mBEEF predicts that Co3Ni5 [P2/m] has a DOS near EF (about ±0.4 eV) of 0.859 states/eV per atom, a spin polarization ratio near the Fermi energy of -67.92 % and a largest local spin magnetic moment μ_spin of 1.957 μB.